Computed values

According to r2SCAN, RuSi2 (space group Cmce) has a total magnetic moment per atom of 0.00 μB/atom.
At the r2SCAN level, Al12Ga12Fe7 (space group Pm-3) shows a cell volume per atom of 14.0 Å³ per atom.
At the DD-r2SCANH with spin-orbit coupling level, wurtzite-derived magnesium germanium nitride shows a DD-r2SCANH minimum direct gap minus fundamental gap of 0.00 eV.
At the r2SCAN level, In3AlS6 (space group I41/amd) shows a cell volume per atom of 22.6 Å³ per atom.
According to Boltzmann equation in r2SCAN+U, KCuO2 (potassium cuprate(III)) (space group Immm) has a wave-like tunneling fraction of the lattice thermal conductivity at 300 K from the Boltzmann transport equation with r2SCAN+U of 4.33 %, a lattice thermal conductivity anisotropy κ_max/κ_min at 300 K (r2SCAN+U) of 5.9, a smallest eigenvalue of the κ_lat tensor (r2SCAN+U, T = 300 K) of 2.10 W/m-K, a mean fractional phonon linewidth ⟨Γ/ω⟩ at T = 300 K from r²SCAN+U of 2.6 % and a r2SCAN+U BTE lattice thermal conductivity κ_lat at 300 K, averaged over x, y and z of 5.93 W/m-K.
At the phonons at Γ and the response to a field (r2SCAN+rVV10) level, Hg2MgS3 (space group Imm2) shows a static dielectric constant used in AMSET of 14.0 and an effective polar-optical-phonon (POP) energy of 24 meV.
According to HSE06, Mg2BN2Br (space group P-6m2) has a calculated band gap of 4.01 eV.
At the r2SCAN level, a (011)-oriented surface of Pd2GeAs (space group Pmn2_1) shows a specific surface energy of 0.90 J/m².
At the r2SCAN level, a (021)-oriented surface of norbergite-type Al3BO6 shows a specific surface energy of 2.03 J/m².
According to r2SCAN+rVV10, GeSiTe3 (space group R3m) has a D_calc of 5.85 g cm⁻³, an energy relative to competing phases of 78 meV/atom, an E_coh of 3.28 eV per atom and a DOS at EF of 0.30 per eV per atom.
According to r2SCAN, Pb2ScSbO6 (space group R3) has a total magnetic moment per atom of 0.00 μB/atom.
At the r2SCAN+rVV10 level, NaPS2 (space group Cc) shows a cell volume per atom of 22.3 Å³ per atom.
At the Boltzmann equation in PET-MAD, on a structure that the potential relaxed and DFT didn't level, Sn4Ag3KGe3Si3As12 (space group R3) (temperature: 300) shows an orientationally averaged κph at T = 300 K from the BTE with MLIP force constants of 1.66 W/m-K, an orientation-averaged phonon thermal conductivity at 300 K excluding phonon-isotope scattering (BTE with MLIP force constants) of 1.67 W/m-K, a MLIP-BTE average phonon linewidth normalized by frequency at 300 K of 1.27 %, a wave-like tunneling fraction of κL at 300 K from the Boltzmann transport equation with a machine learning potential of 9.10 %, a MLIP-BTE ratio of four-phonon to total scattering for heat-conducting modes at T = 300 K of 5.7 % and a phonon MFP at 50% of cumulative κL at 300 K from the Boltzmann transport equation with an MLIP of 54.9 nm.
At the Boltzmann equation in the hybrid HSE06, with O's mass set to 4 level, cubic BaSnO3 (space group Pm-3m) (temperature: 300, grain: 20, mass of: O, mass: 4.0) shows a proportion of lattice thermal conductivity due to interband phonon tunnelling at 300 K (Boltzmann transport, HSE06, modified mass for one element) of 3.18 %, a Γ_4ph/Γ_total of heat-carrying modes (300 K, BTE, HSE06, modified mass for one element) of 9.6 %, a phonon mean free path at 50% cumulative lattice thermal conductivity at 300 K (BTE, HSE06, one element's mass changed) of 17.3 nm, an a-axis lattice thermal conductivity at 300 K (BTE, HSE06, atomic mass of one element modified) of 12.82 W/m-K, a lattice thermal conductivity along the b axis at 300 K from the Boltzmann transport equation in HSE06 with the atomic mass of one element changed of 12.82 W/m-K and a lattice thermal conductivity along the c axis at 300 K (BTE, HSE06) with the atomic mass of one element altered of 12.82 W/m-K.
At the r2SCAN level, LuAlO3 (LuAP) (space group Pnma) shows a degree of cancellation of the positive thermal expansivity contribution by negative-γ phonon modes at T = 300 K (r2SCAN meta-GGA) of 0.00 % and a direction-averaged CLTE at 300 K (full QHA with r2SCAN) of 7.3 ppm/°C.
At the Boltzmann equation in PET-MAD, on a structure that the potential relaxed and DFT didn't level, CuTlRb2GeTe4 (space group P2_12_12_1) (temperature: 300) shows an orientationally averaged κph at T = 300 K from the BTE with MLIP force constants of 0.22 W/m-K, a lattice thermal conductivity along the most conductive direction at 300 K from the Boltzmann transport equation with a machine-learned potential of 0.23 W/m-K, a smallest principal value of the MLIP-based BTE lattice thermal conductivity tensor at 300 K of 0.19 W/m-K, a κph anisotropy ratio (max/min, 300 K, MLFF + BTE) of 1.20, an orientation-averaged phonon thermal conductivity at 300 K excluding phonon-isotope scattering (BTE with MLIP force constants) of 0.22 W/m-K and a MLIP-BTE average phonon linewidth normalized by frequency at 300 K of 7.14 %.
According to r2SCAN, Pt2FeMn (space group Pmmm) has a maximum local moment m_max of 3.97 μB, a μ0M of 0.00 T, a spin polarization ratio at the Fermi energy (absolute value) of 0.00 % and a ferromagnetic stabilization energy relative to the lowest competing magnetic order of -133 meV per magnetic atom.
According to HSE06, ordered Hg0.25Cd0.5Zn0.25Sb (space group P2_1) has a cell volume per atom of 28.2 Å³ per atom.
According to PBE0, of the electrons alone, at long wavelengths, NbZrAcO6 (space group Pna2_1) has a birefringence of 0.084 and a refractive index of 2.093.
At the Boltzmann equation in r2SCAN+U level, MgCu2O4 (space group P2/m) (temperature: 300) shows a r2SCAN+U BTE lattice thermal conductivity κ_lat at 300 K, averaged over x, y and z of 26.85 W/m-K, a smallest eigenvalue of the κ_lat tensor (r2SCAN+U, T = 300 K) of 7.91 W/m-K, a lattice thermal conductivity anisotropy κ_max/κ_min at 300 K (r2SCAN+U) of 7.9, a mean fractional phonon linewidth ⟨Γ/ω⟩ at T = 300 K from r²SCAN+U of 1.5 % and a wave-like tunneling fraction of the lattice thermal conductivity at 300 K from the Boltzmann transport equation with r2SCAN+U of 0.99 %.
According to G₀W₀@r2SCAN, Ga3ZnNa2F12 (space group P-1) (start: r²SCAN) has a Z(EF) from r2SCAN-based G0W0 of 0.59, a G0W0 band narrowing at the Fermi level (r2SCAN starting point) of -5 % and a G0W0 occupied bandwidth (r2SCAN starting point) of 1.73 eV.
At the phonons alone in r2SCAN, at 300 K level, MgZr3O (space group Cmcm) shows a r2SCAN electron mean free path at 300 K, including any spin-orbit correction of 3.9 nm and a r2SCAN electron-phonon resistivity at 300 K, SOC-corrected where applicable of 53.20 micro-ohm cm.
At the HSE06 level, Y2VO8P (space group I-4m2) shows a calculated band gap of 4.67 eV.
At the r2SCAN+rVV10 level, a (110)-oriented surface of zinc-blende cobalt mononitride shows a work function Φ of 5.12 eV.